Calculated properties

A nitrogen-on-oxygen substitution complexed with a scandium-on-hafnium substitution in polar orthorhombic HfO2 [Pca2_1] (lowest-energy configuration for each charge state) was studied in r2SCAN meta-GGA (remark: the supercell may bias an open shell's anisotropy; not checked against measurements), where its dE_f/dε_∥ ((001) biaxial strain, tension positive, charge state +1, EF = E_VBM) equals -25 meV/% and its ∂E_form/∂ε for [100] uniaxial loading with free lateral relaxation, tensile strain positive, charge +1, Fermi energy at the VBM equals 28 meV/%.

the second TS of aqueous Ga–N bond scission by the HF/H3O⁺ pair in GaF2(H2O)-NHGa(OH)2(H2O) (a molecular model of GaN) (3 further explicit waters, etchant at 1 mol/L, its parts already together, a path on which the metal first binds the new group; at this point: Ga-N breaks and H transfer) was studied in ωB97M-V/SMD//B3LYP-D4, where its WBI of the Ga–N bond to the leaving group equals 0.12, its IAO partial charge of the central Ga equals 1.43 e and its intrinsic atomic orbital (IAO) charge of the departing nitrogen equals -0.98 e.

The B_i-F_Mo defect pair (F off-center) in Mo [Im-3m] (108-site cell, pair separation 1.47 Å, no common host neighbours, B with 5 and F with 5 Mo neighbours) was studied in r2SCAN meta-GGA, where its off-center displacement of F equals 0.59 Å.

An In atom (bonded to 5 O; 3.88 Å from the defect) at an O vacancy (charge +2; the missing O was bonded to 1 In and 2 Ga; nearest metals Ga at 1.9 Å, In at 2.2 Å, Ga at 2.3 Å, Ga at 3.2 Å and Ga at 3.3 Å) in amorphous In-Ga oxide (In:Ga = 1:5) was studied in r2SCAN meta-GGA (remark: such values missed their lab check, which had only other elements; a learned potential made the glass; the sign means little, as η is near 1), where its C_Q(¹¹⁵In) equals 199 MHz and its quadrupole asymmetry parameter η equals 0.97.

Within r2SCAN meta-GGA, Ge interstitial in a-Ta4N5 (initial guess: largest voids, structure relaxed, mean across sites) (remark: this method missed its lab check; a learned potential made the glass; other atoms move most in some hops; an estimate, as the glass settled further at some sites; some hops end in hardly any well; single hops understate the barrier to diffusion) is found to have an E_sol at the TS of the minimum-barrier hop (vs. bulk Ge) of 3.42 eV.

Within HSE06 hybrid DFT, a lanthanum-on-aluminum substitution complexed with the oxygen self-interstitial in alpha-Al2O3 [R-3c] (charge -1, spin 1/2, about C1 symmetry, nucleus: La with 10 O at 2.16 to 2.97 Å, part of the defect, 2.44 Å from the atom with the most spin) (remark: this charge is never the stable one) is found to have a ∫(ρ↑ − ρ↓) dV over the atom's Voronoi cell of 0.004 electrons, a p-orbital spin population in the atom's PAW sphere of 0.001 electrons and a f-orbital spin population in the atom's PAW sphere of 0.002 electrons.

polar orthorhombic (Pca21) HfO2 with Al on 3.12% of the cation sites and P on 3.12% of the cation sites (stress-free, one quasi-random Hf30AlPO64 cell, uniform polarization reversal with oxygen crossing the cation planes, through Pbcm) was studied in DFT-LDA (remark: not checked against measurements; a more distorted form of the stress-free polar phase is lower), where its switching barrier Eb equals 158.8 meV per formula unit, its energy of the switched state relative to the initial state, with the dopant sites unchanged equals -2.7 meV per formula unit and its Ps along c (ΔP/2) equals 75.7 μC cm⁻².

V_Al-mediated Au_Al diffusion in Al (path: the lowest for long-range travel) was studied in RPBE, where its migration energy equals 0.55 eV.

Within DFT (PBEsol), interstitial boron in CaF2 [Fm-3m] (at the energy minimum of the migration path) (remark: a rival form or path lies close; the supercell may bias an open shell's anisotropy; not checked against measurements) is found to have a lowest eigenvalue of the elastic dipole tensor in charge state -1, with the Fermi level at the VBM (positive for lattice expansion) of 9.0 eV, a middle of the three eigenvalues of the elastic dipole P, charge state q = -1, Fermi level pinned at the VBM, P > 0 for expansion of 13.8 eV and a highest principal component of the elastic dipole tensor, P_max (charge state -1, Fermi level at the valence band maximum, positive for expansion of the host) of 13.8 eV.

An O atom (bonded to 1 Ga and 2 Zn; 3.01 Å from the defect) at an O vacancy with one H 2.0 Å away (charge -1; as H on metal; the missing O was bonded to 2 Ga and 2 Zn; the metals nearest to the vacant site are Ga at 1.5 Å, Zn at 1.6 Å, Ga at 2.0 Å, Zn at 2.7 Å and Zn at 2.8 Å) in non-crystalline Ga-Zn oxide of metal composition Ga:Zn = 2:1 was studied in r2SCAN meta-GGA (remark: such values missed their lab check; a learned potential made the glass; metals trap two of the electrons), where its ¹⁷O quadrupole coupling constant (C_Q) equals 5.74 MHz and its quadrupole asymmetry parameter η equals 0.48.

Within HSE06-D3(BJ)//r2SCAN+rVV10, the reaction N2H4(g) + H* → N2H3* + H2(g) (exchange with a surface group; the molecule's H atom bonds to the surface group's H atom, and the rest of the molecule stays on the surface) at a surface Ga atom on H-passivated GaN(0001) (H-covered to 0.75 monolayer, 1.05 nm² periodic surface cell) (remark: not checked against measurements) is found to have an activation energy from an intermediate of 1.87 eV, a ΔETS with reactants at infinite separation as reference of -0.44 eV and an activation energy of the reverse reaction starting from an intermediate of 1.20 eV.

A C atom (in C2H6Ga; bonded to 3 H and Ga; one of 2 alike) of the adsorbed product of the step O-H* + GaMe3 → O-GaMe2* + CH4 on Si(100)-(2×1), with one OH and one H on each dimer, and every OH on the same side of the row (coverage 0.85 per nm²) was studied in r2SCAN ΔSCF on r2SCAN+rVV10 geometries (remark: not checked against measurements; the surface is metastable, as it has a lower form; the product may have lower forms), where its ΔBE(C 1s) vs. C bonded to 3 H and Ga in GaMe3(g) equals -1.25 eV, its initial-state C 1s CLS vs. C bonded to 3 H and Ga in gas-phase GaMe3 equals 0.05 eV and its screening (final-state) component of the C 1s XPS shift relative to C bonded to 3 H and Ga in free Ga(CH3)3 molecules equals -1.30 eV.

An aluminum-on-titanium substitution complexed with a nitrogen-on-oxygen substitution in anatase O2Ti (charge +4, C1 symmetry, local vibrational mode: the highest of 4) was studied in r2SCAN meta-GGA (remark: the structure may be metastable in r2SCAN), where its proportion of the vibrational mode's kinetic energy localised on the nitrogen of the defect equals 0.55, its mode kinetic energy fraction on O at 1.26 Å from the defect's N equals 0.29, its mode kinetic energy fraction on O at 1.27 Å from the defect's N equals 0.16 and its angle of the mode eigenvector to the crystallographic c axis at the defect's nitrogen atom equals 86 °.

Within r2SCAN meta-GGA, a sodium-on-zirconium substitution in zircon-type O4SiZr is found to have a distance between Na and its nearest neighbor O in the -3 charge state of 2.22 Å and an off-centre displacement of the Na atom at charge -3 of 0.00 Å.

gaseous TeO2Cl (name: chlorodioxotellurium) was studied in G0W0@ωB97X-D3(BJ)//ωB97X-D3(BJ) (remark: not checked against measurements), where its binding energy of occupied level 7 counted down from the HOMO, degenerate levels counted once equals 13.3 eV, its binding energy of occupied level 8 counted down from the HOMO, degenerate levels counted once equals 13.4 eV, its binding energy of occupied level 9 counted down from the HOMO, degenerate levels counted once equals 13.7 eV, its binding energy of occupied level 10 counted down from the HOMO, degenerate levels counted once equals 14.5 eV, its binding energy of occupied level 11 counted down from the HOMO, degenerate levels counted once equals 14.9 eV and its binding energy of occupied level 12 counted down from the HOMO, degenerate levels counted once equals 15.1 eV.

Within r2SCAN+rVV10, the reaction Ge-Se + NH3 → Ge-NH2 + H-Se of one molecule with one Ge-Se bond in GeSe in non-crystalline form (one typical site, bond length 2.4 Å, attacked Ge bound to 2 Se and 2 Ge, leaving Se bound to 2 Ge with a bond angle of 94°) (remark: this method missed its lab check on reaction energies; a learned potential made the glass; other bonds change too) is found to have a ΔGr (T = 25 °C, pi = 1 bar for every gas) of 1.66 eV, a ΔGr (T = 400 °C, pi = 1 bar for every gas) of 2.24 eV and a ΔGr (T = 900 °C, pi = 1 bar for every gas) of 2.96 eV.